First-principles data

Compound; Space group; Theory; Remark; Formation energy [eV atom⁻¹]
ordered Al0.5In0.5P0.5Sb0.5; #6; HSE; doubtful: it includes the strain energy of another functional's geometry; -0.32